DFT results

orthorhombic OsYbB2 (No. 62) was studied in r2SCAN, where its stiffness coefficient c11 equals 366 GPa, its stiffness coefficient c12 equals 89.8 GPa, its stiffness coefficient c13 equals 137 GPa, its stiffness coefficient c22 equals 421 GPa, its stiffness coefficient c23 equals 152 GPa and its stiffness coefficient c33 equals 374 GPa.

hexagonal Al3PtY2 (No. 194) was studied in r2SCAN, where its λ_dip (reflectance) equals 720 nm and its dip reflectivity R_dip equals 43 %.

cubic NiFe12Ge3 (No. 221) was studied in r2SCAN, where its Fe 3d projected DOS at the Fermi level (states/eV per Fe atom) equals 0.67, its Ni 3d projected DOS at the Fermi level (states/eV per Ni atom) equals 0.37, its Ge 4s projected DOS at the Fermi level (states/eV per Ge atom) equals 0.046 and its Ge 4p projected DOS at the Fermi level (states/eV per Ge atom) equals 0.25.

Ti5Sn4 (P63/mcm) was studied in r2SCAN, where its minimum titanium–tin bond distance d_min equals 2.75 Å and its Ti–Ti nearest-neighbor distance equals 2.84 Å.

Cu3Ag3Zn2 (Amm2) was studied in r2SCAN, where its ΔHf equals 0.04 eV/atom.

Within r2SCAN, YRh2Sn (I4/mmm) is found to have a ⟨q_Bader⟩(Y) of 1.64 e, a ⟨q_Bader⟩(Rh) of -0.94 e and a ⟨q_Bader⟩(Sn) of 0.24 e.

trigonal Ni2TlS3 (No. 164) was studied in r2SCAN, where its mean atomic volume equals 19.3 Å³ per atom.

Within r2SCAN, triclinic Lu2CuS2O14Te2 (No. 2) is found to have a stiffness coefficient c44 of 32.7 GPa, a stiffness coefficient c55 of 25.5 GPa, a stiffness coefficient c66 of 33.0 GPa, a stiffness coefficient c14 of -9.0 GPa, a stiffness coefficient c15 of -8.8 GPa and a stiffness coefficient c16 of 2.1 GPa.

monoclinic Nb2Ti4Ge3C3 (No. 15) was studied in r2SCAN, where its main component Vzz of the EFG tensor at Nb equals 2.16 ×10²¹ V/m², its ηQ(Nb) equals 0.42, its modulus of the niobium nuclear quadrupole coupling e²Qq/h equals 16.7 MHz and its highest nuclear quadrupole resonance frequency of niobium equals 2.74 MHz.

monoclinic RuMgBi2O6 (No. 14) was studied in r2SCAN shifted to the HSE06 gap, where its refractive index for 589 nm light polarised at an angle of 27° to the a-axis equals 2.86, its refractive index at 589 nm for light polarized along b equals 2.92 and its refractive index at 589 nm at 60° to the c axis equals 3.05.

Within r2SCAN, rhombohedral Y3CeNa4S8 (No. 166) is found to have a μ_0M_s of 0.031 T.

monoclinic InFe2I8 (No. 8) was studied in r2SCAN+U+rVV10, where its ⟨q_Bader⟩(Fe) equals 1.07 e, its ⟨q_Bader⟩(In) equals 1.20 e and its ⟨q_Bader⟩(I) equals -0.42 e.

triclinic NbAg2CsCl8 (No. 2) was studied in r2SCAN+rVV10, where its conduction-band density-of-states effective mass equals 2.2 m_0, its 300 K effective density of conduction-band states NC equals 8e+19 cm⁻³, its gap to the next-higher conduction band equals 0.22 eV, its hole effective mass mh* equals 1.5 m_0, its DOS effective mass m*_DOS (holes) equals 2.2 m_0 and its Nv at 300 K equals 7.9e+19 cm⁻³.

Within r2SCAN, orthorhombic Al2Zn3Au8 (No. 65) is found to have a ΔHf of -0.23 eV/atom.

hexagonal CrHfGe (No. 189) was studied in r2SCAN, where its minimum chromium–germanium bond distance d_min equals 2.49 Å and its minimum hafnium–germanium bond distance d_min equals 2.76 Å.

tetragonal Rh4Mn (No. 87) was studied in r2SCAN, where its Mn 3d projected DOS at the Fermi level (states/eV per Mn atom) equals 0.51 and its Rh 4d projected DOS at the Fermi level (states/eV per Rh atom) equals 1.21.